DFT results

At the r2SCAN+rVV10 on r2SCAN geometries level, cleavage fracture on a (0001) plane decorated with Fe_Ru substitutional defects in Ru (P6_3/mmc) (Fe areal density 3.95 nm⁻², i.e. 1 per 4 in-plane primitive cells, uncharged cell, interlayer spacing 2.13 Å at the cut) (remark: the same calculation in r2SCAN missed its lab check) shows a change in relaxed work of separation per Fe atom (bulk-to-surface segregation energy, negative if embrittling) of -0.48 eV and a relative change in relaxed cleavage energy compared with the pristine crystal of -4.7 %.